When the reaction Ti(CH3CH(CH3)O)* → Ti* + CH3CH(CH3)O* on Si-terminated C54-TiSi2(111) is calculated with harmonic transition-state theory on r²SCAN+rVV10//rev-vdW-DF2 (remark: the same calculation in rev-vdW-DF2 missed its lab check on barriers; no saddle was found on the path), the log10(k$_f$/s⁻¹) at 200 °C is 0.0, the log10(k$_f$/s⁻¹) at 300 °C is 2.3, the log10(k$_f$/s⁻¹) at 400 °C is 3.9 and the log₁₀(k_−1/s⁻¹), reverse step, per site with θ = 1 for each reacting adsorbate, T = 300 °C is 10.2.
When the reaction Ti(N(CH3)2)(NH)* + H* → Ti(NH)* + HN(CH3)2* on N/Ti-terminated TiN(100) is calculated with harmonic transition-state theory on optB88-vdW//rev-vdW-DF2 (remark: the same calculation in rev-vdW-DF2 missed its lab check on barriers; the saddle is only one stage's, and another may be higher; DFT didn't follow the whole path), the log10 of the forward rate constant in s⁻¹ at 200 °C, per site at unit coverages is -4.5, the log10 of the forward rate constant in s⁻¹ at 300 °C, per site at unit coverages is -1.3, the log10 of the forward rate constant in s⁻¹ at 400 °C, per site at unit coverages is 0.9 and the log₁₀(k_−1/s⁻¹), reverse step, per site with θ = 1 for each reacting adsorbate, T = 300 °C is 8.5.
When the loss of one H atom from adsorbed CH$_3$C(C)CH$_2$ to the Ru(0001) surface, leaving CH$_3$C(C)CH* and H* is calculated with harmonic transition-state theory on r²SCAN+rVV10//rev-vdW-DF2 (remark: the same calculation in rev-vdW-DF2 missed its lab check on barriers), the log10(k$_f$/s⁻¹) at 200 °C is 10.6, the log10(k$_f$/s⁻¹) at 300 °C is 11.0, the log10(k$_f$/s⁻¹) at 400 °C is 11.4 and the log₁₀(k_−1/s⁻¹), reverse step, per site with θ = 1 for each reacting adsorbate, T = 300 °C is 7.6.
We ran harmonic transition-state theory on RPBE//rev-vdW-DF2 on Mo(NH)F$_3$* → Mo(HF)NF$_2$* on the Mo/N-terminated β-Mo$_2$N(001) surface and found that its log10(k$_f$/s⁻¹) at 200 °C is -5.3, its log10(k$_f$/s⁻¹) at 300 °C is -2.0, its log10(k$_f$/s⁻¹) at 400 °C is 0.3 and its lg(k$_{rev}$/s⁻¹) at 300 °C is 10.7.
When scission of SiClN(CH$_3$)$_2$* into SiN(CH$_3$)$_2$* and Cl* on the (011) face of IrSi terminated by Si (axes b < a < c) is calculated with harmonic transition-state theory on r²SCAN+rVV10//rev-vdW-DF2 (remark: the same calculation in rev-vdW-DF2 missed its lab check on barriers), the log10(k$_f$/s⁻¹) at 200 °C is 4.0, the log10(k$_f$/s⁻¹) at 300 °C is 5.5, the log10(k$_f$/s⁻¹) at 400 °C is 6.6 and the log₁₀(k_−1/s⁻¹), reverse step, per site with θ = 1 for each reacting adsorbate, T = 300 °C is 8.7.
When the reaction Mo(Cp)* + H* → Mo* + CpH* on Mo(110) is calculated with harmonic transition-state theory on RPBE//rev-vdW-DF2 (remark: the saddle is only one stage's, and another may be higher; the barrier may be far too high, as the path may not begin at the reactant's lowest pose; DFT didn't follow the whole path), the log10 of the forward rate constant in s⁻¹ at 200 °C, per site at unit coverages is 2.8, the log10 of the forward rate constant in s⁻¹ at 300 °C, per site at unit coverages is 4.5, the log10 of the forward rate constant in s⁻¹ at 400 °C, per site at unit coverages is 5.7 and the log₁₀(k_−1/s⁻¹), reverse step, per site with θ = 1 for each reacting adsorbate, T = 300 °C is 10.3.
When the elementary step AlH$_3$F* + TiF$_3$* → TiHF$_3$* + AlH$_2$F* on Al-terminated Al$_3$Ti(110) is calculated with harmonic transition-state theory on r²SCAN+rVV10//rev-vdW-DF2 (remark: the same calculation in rev-vdW-DF2 missed its lab check on barriers; may include the slab's own magnetism), the log10 of the forward rate constant in s⁻¹ at 200 °C, per site at unit coverages is 8.5, the log10 of the forward rate constant in s⁻¹ at 300 °C, per site at unit coverages is 9.2 and the log10 of the forward rate constant in s⁻¹ at 400 °C, per site at unit coverages is 9.7.
When the reaction Al(N(CH3)2)(C2H5)* → Al(C2H5)* + N(CH3)2* on Al-terminated Al3Ta(110) is calculated with harmonic transition-state theory on r²SCAN+rVV10//rev-vdW-DF2 (remark: the same calculation in rev-vdW-DF2 missed its lab check on barriers), the log10(k$_f$/s⁻¹) at 200 °C is 2.7, the log10(k$_f$/s⁻¹) at 300 °C is 4.6, the log10(k$_f$/s⁻¹) at 400 °C is 6.0 and the log₁₀(k_−1/s⁻¹), reverse step, per site with θ = 1 for each reacting adsorbate, T = 300 °C is 9.4.
When the reaction AlH2(hfac)* → AlH(hfac)* + H* on Al-terminated θ-CuAl2(001) (hfac: hexafluoroacetylacetonate) is calculated with harmonic transition-state theory on r²SCAN+rVV10//rev-vdW-DF2 (remark: the same calculation in rev-vdW-DF2 missed its lab check on barriers), the log10(k$_f$/s⁻¹) at 200 °C is 10.1, the log10(k$_f$/s⁻¹) at 300 °C is 10.7, the log10(k$_f$/s⁻¹) at 400 °C is 11.1, the log₁₀(k_−1/s⁻¹), reverse step, per site with θ = 1 for each reacting adsorbate, T = 300 °C is 11.1 and the log10 of the fraction of gas-phase collisions with the surface that lead to reaction at 300 °C is 0.0.
We ran harmonic transition-state theory on rev-vdW-DF2 on the reaction Ta((CH3)3CN)(N(CH3)2)3* → Ta((CH3)3CN)(CH3NCH2)(N(CH3)2)2* + H* on N-terminated ε-TaN(10-11) (remark: this method missed its lab check on barriers) and found that its log10(k$_f$/s⁻¹) at 200 °C is 11.6, its log10(k$_f$/s⁻¹) at 300 °C is 11.9, its log10(k$_f$/s⁻¹) at 400 °C is 12.1, its log₁₀(k_−1/s⁻¹), reverse step, per site with θ = 1 for each reacting adsorbate, T = 300 °C is 1.7 and its log10 of the fraction of gas-phase collisions with the surface that lead to reaction at 300 °C is 0.0.
We ran harmonic transition-state theory on optB88-vdW//rev-vdW-DF2 on splitting of CNC(CH₃)(O)NC* into co-products CH₃C(O)NC* and CN* on the (111) face of rhodium (remark: the same calculation in rev-vdW-DF2 missed its lab check on barriers) and found that its log10(k$_f$/s⁻¹) at 200 °C is 12.9, its log10(k$_f$/s⁻¹) at 300 °C is 13.0, its log10(k$_f$/s⁻¹) at 400 °C is 13.0 and its log₁₀(k_−1/s⁻¹), reverse step, per site with θ = 1 for each reacting adsorbate, T = 300 °C is 4.3.
We ran harmonic transition-state theory on rev-vdW-DF2 on decomposition of adsorbed C$_2$H$_6$ to 2 CH$_3$* on tetragonal MoSi$_2$(112) terminated by Si (remark: this method missed its lab check on barriers) and found that its log10(k$_f$/s⁻¹) at 200 °C is -9.3, its log10(k$_f$/s⁻¹) at 300 °C is -5.4, its log10(k$_f$/s⁻¹) at 400 °C is -2.7, its log₁₀(k_−1/s⁻¹), reverse step, per site with θ = 1 for each reacting adsorbate, T = 300 °C is -15.5 and its log10 of the fraction of gas-phase collisions with the surface that lead to reaction at 300 °C is -17.5.
We ran harmonic transition-state theory on optB88-vdW//rev-vdW-DF2 on the reaction SiH4* → SiH3* + H* on Ni/Si-terminated NiSi(111) precovered with 1.9 (Cp) per nm² (1.54 nm² cell) (remark: the same calculation in rev-vdW-DF2 missed its lab check on clean surfaces' barriers; the surface itself rearranges) and found that its log10(k$_f$/s⁻¹) at 200 °C is 9.0, its log10(k$_f$/s⁻¹) at 300 °C is 9.2, its log10(k$_f$/s⁻¹) at 400 °C is 9.3, its log₁₀(k_−1/s⁻¹), reverse step, per site with θ = 1 for each reacting adsorbate, T = 300 °C is -0.4 and its log10 of the unblocked reaction probability per gas-surface encounter at 300 °C (no blocking by the layer) is -1.3.
When the elementary step SiFCH$_3$* + * → CH$_3$* + SiF* on Si-terminated NbSi$_2$(10$\bar{1}$2) is calculated with harmonic transition-state theory on rev-vdW-DF2 (remark: this method missed its lab check on barriers), the log10(k$_f$/s⁻¹) at 200 °C is 3.3, the log10(k$_f$/s⁻¹) at 300 °C is 4.8, the log10(k$_f$/s⁻¹) at 400 °C is 5.8 and the log₁₀(k_−1/s⁻¹), reverse step, per site with θ = 1 for each reacting adsorbate, T = 300 °C is 1.1.
When the surface reaction HI(ads) + O(ads) → OH(ads) + I(ads) on Ni-terminated δ-Ni$_2$Si(100) (lattice parameters b < a < c) is calculated with harmonic transition-state theory on RPBE//rev-vdW-DF2, the log10 of the forward rate constant in s⁻¹ at 200 °C, per site at unit coverages is 11.1, the log10 of the forward rate constant in s⁻¹ at 300 °C, per site at unit coverages is 11.3, the log10 of the forward rate constant in s⁻¹ at 400 °C, per site at unit coverages is 11.5 and the log₁₀(k_−1/s⁻¹), reverse step, per site with θ = 1 for each reacting adsorbate, T = 300 °C is 0.1.
We ran harmonic transition-state theory on RPBE//rev-vdW-DF2 on the reaction W((CH3)3CN)2(CH3NCH2)(N(CH3)2)* → W((CH3)3CN)2(N(CH3)2)* + CH3NCH2* on W(110) (remark: the barrier may be too low, as DFT didn't follow the whole path; an earlier saddle may be higher) and found that its log10(k$_f$/s⁻¹) at 200 °C is 11.7, its log10(k$_f$/s⁻¹) at 300 °C is 12.0, its log10(k$_f$/s⁻¹) at 400 °C is 12.2 and its log₁₀(k_−1/s⁻¹), reverse step, per site with θ = 1 for each reacting adsorbate, T = 300 °C is 0.4.
When the reaction Zn(Me-amd)* → Zn* + Me-amd* on Ir(111) (Me-amd: N,N'-dimethylacetamidinate) is calculated with harmonic transition-state theory on RPBE//rev-vdW-DF2 (remark: no saddle was found on the path), the log10(k$_f$/s⁻¹) at 200 °C is 13.0, the log10(k$_f$/s⁻¹) at 300 °C is 13.1, the log10(k$_f$/s⁻¹) at 400 °C is 13.1 and the log₁₀(k_−1/s⁻¹), reverse step, per site with θ = 1 for each reacting adsorbate, T = 300 °C is 8.6.
We ran harmonic transition-state theory on rev-vdW-DF2 on the reaction W((CH3)3CN)* → W* + (CH3)3CN* on Si-terminated tetragonal WSi2(112) (remark: this method missed its lab check on barriers; no saddle was found on the path) and found that its log10(k$_f$/s⁻¹) at 200 °C is -1.9, its log10(k$_f$/s⁻¹) at 300 °C is 0.7, its log10(k$_f$/s⁻¹) at 400 °C is 2.4 and its log₁₀(k_−1/s⁻¹), reverse step, per site with θ = 1 for each reacting adsorbate, T = 300 °C is 9.5.
When the reaction Ni(CH2CHCH2)2* → Ni(CH2CHCH2)* + CH2CHCH2* on Ni(111) is calculated with harmonic transition-state theory on r²SCAN+rVV10//rev-vdW-DF2 (remark: the same calculation in rev-vdW-DF2 missed its lab check on barriers; close to its periodic image, so may depend on the cell's size; it probably has a faster way to split; DFT didn't follow the whole path), the log10(k$_f$/s⁻¹) at 200 °C is 9.1, the log10(k$_f$/s⁻¹) at 300 °C is 9.8, the log10(k$_f$/s⁻¹) at 400 °C is 10.3, the log₁₀(k_−1/s⁻¹), reverse step, per site with θ = 1 for each reacting adsorbate, T = 300 °C is 7.7 and the log10 of the fraction of gas-phase collisions with the surface that lead to reaction at 300 °C is 0.0.
We ran harmonic transition-state theory on optB88-vdW//rev-vdW-DF2 on the reaction AlH$_2$I(a) → AlH$_2$(a) + I(a) on Al-terminated γ-TiAl(110) (remark: the same calculation in rev-vdW-DF2 missed its lab check on barriers; a bond is so stretched that an adsorbate may be little more than its pieces) and found that its log10(k$_f$/s⁻¹) at 200 °C is 8.9, its log10(k$_f$/s⁻¹) at 300 °C is 9.6 and its log10(k$_f$/s⁻¹) at 400 °C is 10.1.
We ran harmonic transition-state theory on optB88-vdW//rev-vdW-DF2 on the elementary step CH$_2$CHCH$_2$* → CH$_2$CHCH* + H* at the Al/Co-terminated (110) surface of CoAl (remark: the same calculation in rev-vdW-DF2 missed its lab check on barriers) and found that its log10(k$_f$/s⁻¹) at 200 °C is 7.0, its log10(k$_f$/s⁻¹) at 300 °C is 8.0, its log10(k$_f$/s⁻¹) at 400 °C is 8.7 and its log₁₀(k_−1/s⁻¹), reverse step, per site with θ = 1 for each reacting adsorbate, T = 300 °C is 7.0.
When the loss of one H atom from adsorbed CH$_2$CHC to the Co(0001) surface, leaving CHCHC* and H* is calculated with harmonic transition-state theory on RPBE//rev-vdW-DF2, the log10(k$_f$/s⁻¹) at 200 °C is 8.4, the log10(k$_f$/s⁻¹) at 300 °C is 9.3, the log10(k$_f$/s⁻¹) at 400 °C is 9.9 and the log₁₀(k_−1/s⁻¹), reverse step, per site with θ = 1 for each reacting adsorbate, T = 300 °C is 8.7.
When the dissociation of adsorbed CH$_2$OH to adsorbed CH$_2$ and OH on Sc/Si-terminated ScSi(010) (c < a < b setting) is calculated with harmonic transition-state theory on optB88-vdW//rev-vdW-DF2 (remark: the same calculation in rev-vdW-DF2 missed its lab check on barriers), the log10(k$_f$/s⁻¹) at 200 °C is 8.0, the log10(k$_f$/s⁻¹) at 300 °C is 9.0 and the log10(k$_f$/s⁻¹) at 400 °C is 9.7.
We ran harmonic transition-state theory on rev-vdW-DF2 on the reaction MoOCl4* + SiH3* → MoOCl3* + SiH3Cl* on Si-terminated Mo3Si(110) (remark: this method missed its lab check on barriers; further bonds break past the saddle) and found that its log10 of the forward rate constant in s⁻¹ at 200 °C, per site at unit coverages is 5.5, its log10 of the forward rate constant in s⁻¹ at 300 °C, per site at unit coverages is 6.9, its log10 of the forward rate constant in s⁻¹ at 400 °C, per site at unit coverages is 7.8 and its log₁₀(k_−1/s⁻¹), reverse step, per site with θ = 1 for each reacting adsorbate, T = 300 °C is 2.6.
We ran harmonic transition-state theory on optB88-vdW//rev-vdW-DF2 on the loss of one H atom from adsorbed CH$_3$CHCH to the Cu(111) surface, leaving CH$_2$CHCH* and H* (remark: the same calculation in rev-vdW-DF2 missed its lab check on barriers) and found that its log10(k$_f$/s⁻¹) at 200 °C is 0.8, its log10(k$_f$/s⁻¹) at 300 °C is 2.8, its log10(k$_f$/s⁻¹) at 400 °C is 4.2 and its log₁₀(k_−1/s⁻¹), reverse step, per site with θ = 1 for each reacting adsorbate, T = 300 °C is 7.6.